r²SCAN run on monoclinic YbZnF4 (P2_1/c) finished: shortest Zn–F distance = 2.03 angstrom, shortest Yb–F distance = 2.23 angstrom
r²SCAN+rVV10 run on monoclinic Nb2SiTe4 (P2/m) finished: shortest Nb–Si distance = 2.72 angstrom, shortest Si–Te distance = 2.72 angstrom, shortest Nb–Te distance = 2.88 angstrom
r²SCAN run on tetragonal Sr2RhIr3Sb4 (P-4m2) finished: shortest Ir–Sb distance = 2.62 angstrom, shortest Rh–Sb distance = 2.67 angstrom, shortest Sr–Sb distance = 3.48 angstrom
r²SCAN+U run on monoclinic CoInF5 (C2/c) finished: shortest Co–F distance = 1.99 angstrom, shortest In–F distance = 2.02 angstrom
r²SCAN+rVV10 run on monoclinic Na2CaPuSe4 (P2/m) finished: shortest Pu–Se distance = 2.79 angstrom, shortest Ca–Se distance = 2.92 angstrom, shortest Na–Se distance = 2.95 angstrom
r²SCAN run on VMo2NiP4 (P-3m1) finished: shortest Ni–P distance = 2.28 angstrom, shortest V–P distance = 2.42 angstrom, shortest Mo–P distance = 2.44 angstrom
r²SCAN run on trigonal K3Li2GaF9 (P-3m1) finished: shortest Ga–F distance = 1.89 angstrom, shortest Li–F distance = 1.99 angstrom, shortest K–F distance = 2.77 angstrom
r²SCAN run on Ta6Nb5Au (Immm) finished: shortest Ta–Nb distance = 2.78 angstrom, shortest Ta–Au distance = 2.87 angstrom
r²SCAN+rVV10 run on tetragonal RbKH2Br4 (I422) finished: shortest H–Br distance = 1.70 angstrom, shortest K–Br distance = 3.45 angstrom, shortest Rb–Br distance = 3.45 angstrom
r²SCAN run on Y2Rh4Ge3 (Cmce) finished: shortest Rh–Ge distance = 2.49 angstrom, shortest Y–Rh distance = 2.89 angstrom
r²SCAN+rVV10 run on TlLaSiSe4 (P21) finished: shortest Si–Se distance = 2.24 angstrom, shortest La–Se distance = 3.02 angstrom, shortest Tl–Se distance = 3.34 angstrom
r²SCAN run on Y3Zn9Ge2 (Immm) finished: first-neighbor distance r(Zn–Zn) = 2.46 angstrom, shortest Zn–Ge distance = 2.52 angstrom, shortest Y–Zn distance = 3.05 angstrom
r²SCAN+rVV10 run on monoclinic C18H18N2S2 (Cc) finished: shortest H–N distance = 1.01 angstrom, shortest C–H distance = 1.08 angstrom, shortest C–N distance = 1.33 angstrom, first-neighbor distance r(C–C) = 1.38 angstrom, shortest C–S distance = 1.67 angstrom
r²SCAN run on tetragonal Sr2AgAu3As4 (P-4m2) finished: shortest Au–As distance = 2.52 angstrom, shortest Ag–As distance = 2.71 angstrom, shortest Sr–As distance = 3.42 angstrom
r²SCAN run on orthorhombic V3Rh (Immm) finished: first-neighbor distance r(V–V) = 2.54 angstrom, shortest V–Rh distance = 2.59 angstrom
r²SCAN run on hexagonal Zr4AuC2As (P-6m2) finished: shortest Zr–C distance = 2.35 angstrom, shortest Zr–As distance = 2.74 angstrom, shortest Zr–Au distance = 2.92 angstrom
r²SCAN run on Y4Ir7Si6 (Im-3m) finished: shortest Ir–Si distance = 2.50 angstrom, shortest Y–Ir distance = 2.92 angstrom
r²SCAN run on tetragonal BaMnCm2S5 (I4/mcm) finished: shortest Mn–S distance = 2.33 angstrom, dNN(Cm–S) = 2.74 angstrom, shortest Ba–S distance = 3.38 angstrom
r²SCAN+U run on triclinic Cs2Cu3NiF10 (P-1) finished: shortest Cu–F distance = 1.86 angstrom, shortest Ni–F distance = 1.98 angstrom, shortest Cs–F distance = 2.87 angstrom
r²SCAN+rVV10 run on cubic Tl2CuSnCl6 (Fm-3m) finished: shortest Cu–Cl distance = 2.42 angstrom, shortest Sn–Cl distance = 2.62 angstrom, shortest Tl–Cl distance = 3.56 angstrom
r²SCAN run on triclinic K4SnSb2F14 (P-1) finished: shortest Sb–F distance = 1.96 angstrom, shortest Sn–F distance = 1.98 angstrom, shortest K–F distance = 2.63 angstrom
r²SCAN run on orthorhombic Co2NiIr3 (Cmmm) finished: shortest Ni–Ir distance = 2.57 angstrom, shortest Co–Ir distance = 2.58 angstrom
r²SCAN run on tetragonal MgRu2Al2 (P4/mbm) finished: shortest Ru–Al distance = 2.53 angstrom, shortest Mg–Al distance = 2.70 angstrom
r²SCAN run on hexagonal SrNi4Ga6 (P-6m2) finished: shortest Ni–Ga distance = 2.42 angstrom, first-neighbor distance r(Ni–Ni) = 2.49 angstrom, shortest Sr–Ga distance = 3.13 angstrom
r²SCAN run on SrLa2Mg9 (R-3m) finished: first-neighbor distance r(Mg–Mg) = 3.08 angstrom, shortest Sr–Mg distance = 3.59 angstrom, shortest La–Mg distance = 3.60 angstrom
r²SCAN+rVV10 run on tetragonal PdGe4 (P4/nbm) finished: first-neighbor distance r(Ge–Ge) = 2.58 angstrom, shortest Pd–Ge distance = 2.60 angstrom
r²SCAN run on hexagonal Sc3AuAl3Sn2 (P-62m) finished: shortest Au–Al distance = 2.65 angstrom, shortest Al–Sn distance = 2.79 angstrom, shortest Sc–Au distance = 2.82 angstrom
r²SCAN run on BiMnPa2O8 (I-4) finished: shortest Mn–O distance = 1.93 angstrom, shortest Pa–O distance = 2.14 angstrom, shortest Bi–O distance = 2.26 angstrom
r²SCAN run on Ba2LaIn3 (Cmmm) finished: first-neighbor distance r(In–In) = 3.36 angstrom, shortest La–In distance = 3.41 angstrom, shortest Ba–In distance = 3.56 angstrom
r²SCAN+rVV10 run on CsLaTiS4 (P21/m) finished: shortest Ti–S distance = 2.23 angstrom, shortest La–S distance = 2.91 angstrom, shortest Cs–S distance = 3.48 angstrom
r²SCAN run on hexagonal LaNiPH2 (P6_3/mmc) finished: shortest Ni–H distance = 1.55 angstrom, shortest Ni–P distance = 2.36 angstrom, shortest La–H distance = 2.43 angstrom
r²SCAN run on LaMg11In (C2/m) finished: shortest Mg–In distance = 2.94 angstrom, first-neighbor distance r(Mg–Mg) = 2.94 angstrom, shortest La–Mg distance = 3.63 angstrom